Pt5Cr [#6], cell parameters taken from CrAu5
functional: HSEsol
D(E) averaged from about 0.4 eV below to about 0.4 eV above E_F: 0.722 states/eV per atom
spin polarisation in the vicinity of the Fermi level: -19.35 %
highest spin magnetic moment among all atomic sites: 3.493 μB

Co4FeCr3 [#25]
functional: SG4
D(E) averaged from about 0.4 eV below to about 0.4 eV above E_F: 1.082 states/eV per atom

ordered Mg0.5Zn0.5Pd [#225]
functional: r2SCAN
remark: doubtful: the k-mesh, or the interpolation on it, may be too coarse
D(E) averaged from about 0.4 eV below to about 0.4 eV above E_F: 0.324 states/eV per atom

ReW2TaS8 [#8], +1% axial strain in the [001] direction
functional: r2SCAN+D3(BJ)
D(E) averaged from about 0.4 eV below to about 0.4 eV above E_F: 0.330 states/eV per atom
strain energy per atom: 1.154 meV/atom
uniaxial stress σ (positive in tension): 2.023 GPa

Fe2MgO3 [#71], cell parameters taken from MgCu2O3
functional: PBEsol
D(E) averaged from about 0.4 eV below to about 0.4 eV above E_F: 0.494 states/eV per atom
spin polarisation in the vicinity of the Fermi level: -79.06 %
highest spin magnetic moment among all atomic sites: 3.564 μB

Ag13In3 [Amm2], +2% uniaxial strain along [100]
functional: PBEsol
D(E) averaged from about 0.4 eV below to about 0.4 eV above E_F: 0.289 states/eV per atom
strain energy per atom: 1.674 meV/atom
uniaxial stress σ (positive in tension): 0.957 GPa

Al4AuNi7 [#6]
functional: LDA
D(E) averaged from about 0.4 eV below to about 0.4 eV above E_F: 0.538 states/eV per atom

ZrNbMn2 [I41/amd], spins alternating (001) planes
functional: r2SCAN
D(E) averaged from about 0.4 eV below to about 0.4 eV above E_F: 0.815 states/eV per atom
highest spin magnetic moment among all atomic sites: 0.000 μB